With HSE06, we obtain for a chromium interstitial in polar orthorhombic ZrO2 (remark: this charge state isn't settled) a nearest-neighbour distance d_NN of Cr (neighbour: O), charge +6 of 1.67 Å, a nearest-neighbour distance d_NN of Cr (neighbour: O), charge +4 of 1.83 Å, a nearest-neighbour distance d_NN of Cr (neighbour: O), charge +3 of 1.91 Å, a nearest-neighbour distance d_NN of Cr (neighbour: O), charge +2 of 1.94 Å, a nearest-neighbour distance d_NN of Cr (neighbour: O), charge +1 of 1.95 Å and a nearest-neighbour distance d_NN of Cr (neighbour: O), charge 0 of 1.94 Å.

Calculations on a chromium dopant on a titanium site in rutile (TiO2) with HSE06 yield a nearest-neighbour distance d_NN of Cr (neighbour: O), charge +2 of 1.63 Å, an off-center distance of the Cr dopant, charge state +2 of 0.28 Å, a nearest-neighbour distance d_NN of Cr (neighbour: O), charge +1 of 1.61 Å, an off-center distance of the Cr dopant, charge state +1 of 0.25 Å, a nearest-neighbour distance d_NN of Cr (neighbour: O), charge 0 of 1.88 Å and an off-center distance of the Cr dopant, charge state 0 of 0.02 Å.